Simulation summary

gaseous PbI2⁺ (doublet, rearranged, cation of: lead diiodide) was studied in ωB97X-D3(BJ), where its Hirshfeld charge on the Pb atom equals 0.73 e, its Hirshfeld charge on each I atom equals 0.14 e, its Hirshfeld spin population on the Pb atom equals 0.00 and its Hirshfeld spin population on each I atom equals 0.50.
gaseous PbH3⁻ (singlet, anion of: lead trihydride) was studied in ωB97X-D3(BJ), where its Hirshfeld charge on the Pb atom equals -0.36 e and its Hirshfeld charge on each H atom equals -0.21 e.
gaseous Pb(OH)4⁻ (doublet, anion of: tetrahydroxolead) was studied in ωB97X-D3(BJ), where its Hirshfeld charge on the Pb atom equals 0.45 e, its least positive Hirshfeld charge on one hydroxo ligand equals -0.37 e, its most positive Hirshfeld charge on one hydroxo ligand equals -0.35 e, its Hirshfeld spin population on the Pb atom equals 0.37, its lowest Hirshfeld spin population on one hydroxo ligand equals 0.06 and its highest Hirshfeld spin population on one hydroxo ligand equals 0.26.
Within ωB97X-D3(BJ), gaseous PbOF2⁻ (doublet, anion of: difluorooxolead) is found to have a Hirshfeld charge on the Pb atom of 0.30 e, a Hirshfeld charge on the O atom of -0.41 e, a Hirshfeld charge on each F atom of -0.45 e, a Hirshfeld spin population on the Pb atom of 0.03, a Hirshfeld spin population on the O atom of 0.96 and a Hirshfeld spin population on each F atom of 0.01.
Within ωB97X-D3(BJ), gaseous PbOF2⁺ (doublet, cation of: difluorooxolead) is found to have a Hirshfeld charge on the Pb atom of 1.29 e, a Hirshfeld charge on the O atom of 0.01 e, a Hirshfeld charge on each F atom of -0.15 e, a Hirshfeld spin population on the Pb atom of 0.01, a Hirshfeld spin population on the O atom of 1.05 and a Hirshfeld spin population on each F atom of -0.03.
gaseous PbMe⁻ (triplet, anion of: methyllead) was studied in ωB97X-D3(BJ), where its Hirshfeld charge on the Pb atom equals -0.62 e, its Hirshfeld charge on the methyl ligand equals -0.38 e, its Hirshfeld spin population on the Pb atom equals 1.89 and its Hirshfeld spin population on the methyl ligand equals 0.11.
Within ωB97X-D3(BJ), gaseous PbH3 (name: lead trihydride) is found to have a Hirshfeld charge on the Pb atom of 0.24 e, a Hirshfeld charge on each H atom of -0.08 e, a Hirshfeld spin population on the Pb atom of 0.75 and a Hirshfeld spin population on each H atom of 0.08.